Formula  Functional  Remark  Reaction energy (each species adsorbed separately) [eV]
surface reaction CCO_ads → CO_ads + C$_{ads}$ over Rh(100)  optB88-vdW//rev-vdW-DF2  not checked against measurements  -1.02